amorphous SiO₂ with a monoclinic HfO₂(001) overlayer, Hf atom (bonded to 5 O at 1.98 to 2.26 Å and 1 Hf at 3.23 Å; 1.8 Å from the defect's centre; 1.6 Å into the monoclinic HfO2 from the interface) at an O vacancy (charge 0; 0.8 Å into the monoclinic HfO2 from the interface) in a stack | HSE06 ΔSCF (remark: atoms' shifts narrowly missed their lab check; one small model of the interface; the frozen core made Hf's shifts 21% too large in test molecules) | change in the same atom's Hf 4f binding energy on introducing the defect -0.11 eV
monoclinic hafnium oxide [P2₁/c, no. 14], Br replacing O, charge -1, on the O site with 3 Hf at 2.04 to 2.14 Å, atom: Hf with 6 O at 2.12 to 2.32 Å and 1 Br at 2.49 Å, 2.5 Å from the defect | PBEsol ΔSCF on r2SCAN geometries (remark: such values missed their lab check, which had only other elements; the frozen core may make Hf's shifts 10 to 20% too large; less sure, as charge may have moved towards the hole) | Hf 4f BE shift vs. pristine crystal -1.76 eV
o-phase Hf₀.₅Zr₀.₅O₂(100) on an amorphous SiO₂ layer, Hf atom (bonded to 7 O at 2.05 to 2.60 Å and 1 Cl at 2.52 Å; bonded to the added Cl; 0.8 Å into the orthorhombic Hf0.5Zr0.5O2 from the interface) at an O vacancy with added Cl (charge -1; 0.6 Å into the orthorhombic Hf0.5Zr0.5O2 from the interface) in a stack | r2SCAN ΔSCF on HSE06 geometries (remark: atoms' shifts narrowly missed their lab check; one small model of the interface; the alloy is an ordered stand-in; the frozen core made Hf's shifts 21% too large in test molecules) | change in the same atom's Hf 4f binding energy on introducing the defect -0.39 eV
HfO₂/SiO₂/(001) Si heterostructure, Hf atom (bonded to 7 O at 1.95 to 2.48 Å; 2.5 Å from the defect's centre; 4.7 Å into the amorphous HfO2 from the SiO2/HfO2 interface nearest the channel's upper face) at an O vacancy (charge +2; 4.5 Å into the amorphous HfO2 from the SiO2/HfO2 interface nearest the channel's upper face) in a stack | r2SCAN ΔSCF on HSE06 geometries (remark: atoms' shifts narrowly missed their lab check; one small model of the interface; includes a wider rearrangement of the stack; without the defect, a final state kept from drawing electrons into an empty level; a final state kept from drawing electrons into an empty level; the frozen core made Hf's shifts 21% too large in test molecules) | change in the same atom's Hf 4f binding energy on introducing the defect -0.27 eV